Simulation summary

formula  space group  functional  net moment [μB/atom]
CsSc6Mg6B18  #189  r²SCAN+rVV10  0.0